Computed values

When V2Au2Al3Ga in Fmmm is calculated with r2SCAN meta-GGA, the density of states within about 0.2 eV of the Fermi level is 0.444 states/eV per atom.

We ran DFT-LDA on Nb3TiGe2Sn2 in P3m1 and found that its density of states within about 0.2 eV of the Fermi level is 0.483 states/eV per atom.

When Cr3C2 in Cmcm (+1.2% uniaxial deformation along [010]) is calculated with DFT-LDA, the density of states within about 0.2 eV of the Fermi level is 0.710 states/eV per atom.

When rhombohedral LaCuO3 is calculated with DFT (PBEsol), the density of states within about 0.2 eV of the Fermi level is 0.268 states/eV per atom.

When TiCo5Al4 in P4/mmm is calculated with TM, the density of states within about 0.2 eV of the Fermi level is 0.433 states/eV per atom, the spin polarisation near the Fermi level is 40.17 % and the largest spin moment on one atom is 0.426 μB.

When Sn2Si4GeC in Pm (at 6 GPa) is calculated with DFT (PBEsol), the density of states within about 0.2 eV of the Fermi level is 0.140 states/eV per atom.

We ran HSEsol+SOC on NiAgCu6 in P2/m (at 2.5 GPa) and found that its density of states within about 0.2 eV of the Fermi level is 0.234 states/eV per atom.

When Sn2Pb2HgTe5 in Cm is calculated with SCAN+rVV10, the density of states within about 0.2 eV of the Fermi level is 0.237 states/eV per atom.

When La4SbP2S in P2/m is calculated with HSE06 hybrid DFT, the density of states within about 0.2 eV of the Fermi level is 0.251 states/eV per atom, the shear modulus (Hill average) is 43.87 GPa, the Young's modulus (Hill average) is 109.5 GPa, the Poisson's ratio (Hill average) is 0.247, the longitudinal speed of sound in a polycrystal is 4.847 km/s and the transverse speed of sound in a polycrystal is 2.808 km/s.

When TiTaGaC in P-3m1 (using the HfTaGaC cell parameters) is calculated with DFT-LDA, the density of states within about 0.2 eV of the Fermi level is 0.341 states/eV per atom.

We ran optB86b-vdW on FeIn2S4 in I-4 and found that its density of states within about 0.2 eV of the Fermi level is 0.532 states/eV per atom, its spin polarisation near the Fermi level is -99.99 % and its largest spin moment on one atom is 3.174 μB.

When TaRhCoPt in Pmmm (+1% uniaxial strain along [001]) is calculated with r2SCAN-L, the density of states within about 0.2 eV of the Fermi level is 0.329 states/eV per atom, the mean Fermi velocity is 3.918 10⁵ m/s, the spin polarisation near the Fermi level is -67.05 % and the largest spin moment on one atom is 0.924 μB.